{"compound": "TaWTe4", "space_group": "P-6m2", "system": "under -3% of biaxial strain in the (0001) plane", "method": "rev-vdW-DF2", "cell length a [angstrom]": 3.496, "lattice constant c [angstrom]": 14.21}
{"compound": "HfZrN2", "space_group": "P-6m2", "system": "(11-20) surface, 9.4 Å film", "method": "optB88-vdW", "remark": "doubtful: it includes the strain energy of another functional's geometry", "γ_surf [J m⁻²]": 2.79}
{"compound": "(010)-oriented ordered Sn₀.₅Ge₀.₅Te surface", "space_group": "Cm", "system": "6.4 Å film", "method": "PET-MAD-S 1.6 (machine-learned potential)", "remark": "doubtful", "γ_surf [J m⁻²]": 0.41}
{"compound": "ScGaO₃", "space_group": "R3c", "system": "point defect Sn(Sc), 12.5% Sn", "method": "DFT-LDA", "calculated largest gap near EF [eV]": 3.013, "calculated E_LUMO − E_HOMO [eV]": 0.000}
{"compound": "(110)-oriented zinc-blende gallium monoarsenide surface", "system": "16.3 Å film", "expt.": "electron affinity 4.07 eV (single crystal, (110) face, photoelectric threshold minus gap)", "method": "HSE06@PBE", "E_vac − E_CBM [eV]": 4.00}
{"compound": "CuO", "space_group": "P42/mmc", "system": "(101) surface, 7.6 Å film", "expt.": "CuO (C2/c): work function 5.34 eV (photoelectric threshold of semiconductor, surface possibly not fully clean)", "method": "DFT (PBE)", "work function Φ [eV]": 5.57}
{"compound": "(112̄0)-oriented Cd₃SSeTe surface", "space_group": "P3m1", "system": "4.4 Å film", "method": "DFT (PBE)", "IP [eV]": 5.72}
{"compound": "(110)-oriented zinc-blende aluminium arsenide surface", "space_group": "F4̄3m", "system": "6.1 Å film", "expt.": "AlAs (F-43m): electron affinity 3.5 eV (approximate value)", "method": "DFT (PBEsol)", "E_vac − E_CBM [eV]": 5.06}
{"compound": "Zr3Te2S", "space_group": "R32", "method": "DFT (r2SCAN)", "formation energy [eV atom⁻¹]": -1.21}
{"compound": "PdSeS", "space_group": "P21/c", "system": "Br substituting for S, 1 in 8", "method": "rVV10", "cell length a [angstrom]": 5.808, "unit-cell parameter b [angstrom]": 5.915, "lattice constant c [angstrom]": 7.398, "avg. dopant–NN distance (3 neighbors) [angstrom]": 2.702, "change in average atomic volume [%]": -0.934}
{"compound": "Al3Ga3As4Sb2", "space_group": "Cm", "method": "PBE0", "calculated energy gap [eV]": 1.86}
{"compound": "SnSSe", "space_group": "Cm", "method": "PBE+D3(BJ)", "V/N [Å3/atom]": 24.0}
{"compound": "ordered Hf₀.₅Ti₀.₅Si", "space_group": "Pmc2₁", "system": "neutral point defect Tiᵢ, 32-atom cell", "method": "DFT-LDA", "largest host-atom relaxation distance [angstrom]": 0.727}
{"compound": "Mg2ZnO3", "space_group": "P2/m", "method": "DFT-LDA", "calculated largest gap near EF [eV]": 2.828, "calculated E_LUMO − E_HOMO [eV]": 2.828}
{"compound": "BaTi₂As₂O", "space_group": "P4/mmm", "method": "DFT (PBEsol)", "density of states within about 0.4 eV of the Fermi energy [states/eV per atom]": 0.593}
{"compound": "LaSH", "space_group": "P4/nmm", "system": "(100) surface, 12.2 Å film", "method": "HSE06@PBE", "calculated minimum direct band gap [eV]": 1.701}
{"compound": "CoP", "system": "(100) film, about 8 Å thick, with B for the outermost P", "method": "DFT (PBEsol)", "density of states within about 0.2 eV of the Fermi energy [states/eV per atom]": 0.622}
{"compound": "L12 Cu₃Pd", "space_group": "Pm3̄m", "method": "DFT (PBEsol)", "formation energy [eV atom⁻¹]": -0.10}
{"compound": "(110)-oriented RuCoAl₂ surface", "space_group": "P4/mmm", "system": "8.2 Å film", "method": "LDA (VWN)", "density of states within about 0.2 eV of the Fermi energy [states/eV per atom]": 0.899}
{"compound": "CsMn₂P₂", "space_group": "I4/mmm", "system": "point defect Cu(Mn), 25% Cu", "method": "DFT (PBE)", "remark": "doubtful", "cell length a [angstrom]": 3.908, "lattice constant c [angstrom]": 14.58, "avg. dopant–NN distance (4 neighbors) [angstrom]": 2.356, "change in average atomic volume [%]": 3.346}
{"compound": "K₄HgAsP", "space_group": "R3m", "method": "PET-MAD-S 1.6 (machine-learned potential)", "shear sound speed (polycrystalline) [km/s]": 1.565, "Debye characteristic temperature from elastic data [K]": 156.8}
{"compound": "Al₅InP₆", "space_group": "P31m", "method": "DFT (PBE)", "V/N [Å3/atom]": 21.7}
{"compound": "Ni₂Ga₃", "space_group": "P3̄m1", "method": "rSCAN", "calculated energy gap [eV]": 0.00}
{"compound": "YLuO₃", "space_group": "C2/m", "method": "vdW-DF-C09", "remark": "doubtful: it includes the strain energy of another functional's geometry", "alloy formation enthalpy from the P3̄m1 parent compounds Y₂O₃ and Lu₂O₃ [meV per atom]": 1.324}
{"compound": "(100)-oriented ordered Ge₀.₅Si₀.₅O₂ surface", "space_group": "P2₁", "system": "4.4 Å film", "method": "DFT (PBE)", "calculated minimum direct band gap [eV]": 4.474}
{"compound": "Fe₂CoNi", "space_group": "P4/mmm", "method": "DFT (PBE)", "cell length a [angstrom]": 2.898, "lattice constant c [angstrom]": 5.496, "mass density [g/cm^3]": 8.252, "average nearest-neighbour interatomic distance [angstrom]": 2.465, "smallest interatomic separation [angstrom]": 2.463}
{"compound": "copper", "system": "(110) surface slab, about 10 Å thick, with Ni for the outermost Cu", "method": "DFT (PBE)", "maximum local spin moment [μ_B]": 0.363}
{"compound": "Zr₃Cu₄Si₂", "space_group": "P31m", "system": "neutral point defect Siᵢ, 27-atom cell, from the pure elements", "method": "PET-OMAD-S (machine-learned potential)", "ΔEf [eV]": 1.78}
{"compound": "Ta₃VSe₈", "space_group": "C2/m", "method": "PBE+D3(BJ)", "mean interlayer spacing ⟨d⟩ [angstrom]": 6.306}
{"compound": "HfVS₄", "space_group": "P3̄m1", "system": "point defect Fe(V), 1 in 4", "method": "DFT-LDA", "remark": "doubtful: it includes the strain energy of another functional's geometry", "ΔE_sub [eV]": 1.90}
{"compound": "Hg4SnGeSe8", "space_group": "C2", "system": "neutral Ge-on-Se antisite (site 1 of 4), 28-atom cell, from the pure elements", "method": "DFT (PBE)", "ΔEf [eV]": 1.18}
{"compound": "Ge₇C", "space_group": "Cm", "system": "point defect Al(Ge) (site 6 of 7), 14.3% Al", "method": "DFT (PBEsol)", "cell length a [angstrom]": 12.89, "unit-cell parameter b [angstrom]": 3.576, "lattice constant c [angstrom]": 6.922, "avg. dopant–NN distance (4 neighbors) [angstrom]": 2.525, "change in average atomic volume [%]": -0.623}